DFT results

- Rb$_{2}$AcYTe$_{4}$ in P2/m, monoclinic: r²SCAN mean distance d$_{avg}$ of the 6 nearest atoms from the Te site 3.468 angstrom
- Ca6Te2Se3 in C2/m: HSE mean distance d$_{avg}$ of the 6 nearest atoms from the Te site 3.126 angstrom